With r2SCAN on r2SCAN+rVV10 geometries, we obtain for a surface O atom (bonded to 2 Si; 2.7 Å below the surface's top heavy atom; one of 16 alike) of low-cristobalite SiO2(101) covered with OCH3 at an areal density of 4.9 nm⁻² a ground-state Bader charge of O of -1.62 e, a final-state partial charge on O from Bader analysis, including the charge of the core hole of -0.90 e and a range (max − min) of O 1s shifts over like atoms in the initial-state approximation of 0.08 eV.

Calculations on the hydrogen–silicon complex (H_i–Si_Hf) in baddeleyite-type hafnium dioxide (charge -1, atom: O with 1 Si at 1.63 Å and 2 Hf at 2.10 to 2.20 Å, 1.6 Å from the defect) with DFT-r2SCAN yield a ground-state Bader charge of O of -1.50 e and a change in O Bader charge relative to the perfect crystal of -0.21 e.

With r2SCAN on r2SCAN+rVV10 geometries, we obtain for an O atom (bonded to C and Hf) of intact adsorbed Hf(OMe)4 on adsorbate-free Mo (110) facet (coverage 0.89 per nm²) (remark: the hole is probably overscreened in this small cell) a final-state partial charge on O from Bader analysis, including the charge of the core hole of -0.72 e and an adsorbate Bader electron gain in the core-hole state (overstates charge transfer) of 0.72.

Calculations on a surface O atom (bonded to H and 2 Al, and to Hf of the adsorbate; donating an H bond to O; 1.4 Å below the adsorbate-free surface's top heavy atom) beside intact adsorbed HfF4 on amorphous Al2O3 with 7.2 OH groups/nm² (coverage 0.90 per nm²) with r2SCAN on r2SCAN+rVV10 geometries (remark: one small patch, and a learned potential made the glass; the surface is metastable, as it has a lower form; a bond of the surface opens) yield a ground-state Bader charge of O of -1.50 e and a final-state partial charge on O from Bader analysis, including the charge of the core hole of -0.91 e.

With DFT-r2SCAN, we obtain for tellurium at the oxygen position (TeO) in bixbyite indium sesquioxide (Ia-3, #206) (charge +2, atom: O with 1 Te at 1.97 Å and 3 In at 2.24 to 2.40 Å, 2.0 Å from the defect) a ground-state Bader charge of O of -1.19 e and a change in O Bader charge relative to the perfect crystal of 0.10 e.

Calculations on Sb on Ti's site in anatase TiO2 (I41/amd) (charge +1) with DFT-r2SCAN yield an O Bader charge averaged over 6 atoms located 2.0 Å from the center of the defect of -1.22 e, a Ti Bader charge averaged over 4 atoms located 3.1 Å from the center of the defect of 2.33 e, a Ti Bader charge averaged over 4 atoms located 3.8 Å from the center of the defect of 2.33 e, a q_Bader(O) for one atom 3.9 Å from the defect center of -1.16 e and an O Bader charge averaged over 2 atoms located 4.8 Å from the center of the defect of -1.16 e.

With DFT-r2SCAN, we obtain for rhenium at the gallium position (ReGa) in monoclinic indium gallium zinc oxide (InGaZnO4) (P2/m, #10) (Ga and Zn ordered in rows, charge +4) a mean net Bader charge of 3 oxygen atoms located 1.8 Å from the center of the defect (algebraically lower of 2 site types there) of -1.01 e, an O QTAIM charge (single atom, 1.8 Å from the defect centre, higher-valued of 2 site types there) of -0.96 e, a q_Bader(O) for one atom 2.1 Å from the defect center of -1.24 e, a q_Bader(Ga) for one atom 3.3 Å from the defect center of 1.90 e, a Zn Bader charge averaged over 2 atoms located 3.4 Å from the center of the defect of 1.32 e and a Ga Bader charge averaged over 2 atoms located 3.5 Å from the center of the defect of 1.92 e.

Calculations on the vacancy–tantalum complex (VSn–TaSn) in rutile stannic oxide (charge -3, atom: O with 1 Ta at 1.83 Å and 1 Sn at 1.99 Å, 1.8 Å from the defect) with DFT-r2SCAN yield a ground-state Bader charge of O of -1.14 e and a change in O Bader charge relative to the perfect crystal of 0.15 e.

Calculations on an O atom (in C9H10O3Ru; bonded to C, and to Ru of the surface) of reacted tricarbonyl(2,3-dimethylbutadiene)ruthenium (split into C8H10O2Ru (on Ru) and CO (on Ru)) on adsorbate-free Ru (0001) facet (coverage 0.99 per nm²) with r2SCAN on r2SCAN+rVV10 geometries (remark: other products may be lower) yield a ground-state Bader charge of O of -1.12 e, a final-state partial charge on O from Bader analysis, including the charge of the core hole of -0.76 e and an adsorbate Bader electron gain in the core-hole state (overstates charge transfer) of 0.87.

Calculations on an O atom (bonded to H and C) of intact adsorbed EtCOOH on bare Si(100) slab with p(2×2) dimer buckling (coverage 0.85 per nm²) with r2SCAN on r2SCAN+rVV10 geometries yield a ground-state Bader charge of O of -1.21 e, a final-state partial charge on O from Bader analysis, including the charge of the core hole of -0.77 e and an adsorbate Bader electron gain in the core-hole state (overstates charge transfer) of 0.37.